We ran r2SCAN ΔSCF on r2SCAN+rVV10 geometries on a surface Al atom (bonded to 4 O, and to C of the adsorbate; 1.5 Å below the adsorbate-free surface's top heavy atom) beside reacted InMe3 (split into C2H6In (on O) and CH3 (on Al)) on amorphous Al2O3 with a surface OH density of 7.2 nm⁻² (surface concentration Γ = 0.90 nm⁻²) (remark: its lab check passed, but had no case like this; one small patch, and a learned potential made the glass; the surface is metastable, as it has a lower form; its calibration, in a metal, may not carry over; other products may be lower) and found that its core-level Al 2p3/2 binding energy (from the vacuum level of the adsorbate-free surface, calibrated to one measured line) is 79.05 eV.